Compound; Space group; Method; Calculated band gap [eV]
ordered GeTe0.5S0.5; P21/m; HSE06 with spin-orbit coupling; 0.85
Cu2TiSe3; C2/m; HSEsol; 0.85
Hf2Mn3Ni; P63/mmc; DFT (r2SCAN); 0.00
ordered AlTe0.5Se0.5; P-6m2; G0W0 with spin-orbit coupling; 1.99
Sr2Ga2S5; P-3m1; rev-vdW-DF2; 0.33
ordered MgSe0.75S0.25; R3m; hybrid DFT (HSE06); 3.69
Hg2CdSe2S; Imm2; hybrid DFT (HSE06); 0.49
Hf3SiO8; I-42m; hybrid DFT (HSE06); 6.30
Ca3Ru4Ge4; I-43m; DFT (r2SCAN); 0.00
K2AgVSe4; Fddd; hybrid DFT (HSE06); 1.94
ordered InSb0.5P0.5; I-42d; HSE06+D3; 0.99
BaPdGa; P213; DFT (r2SCAN); 0.00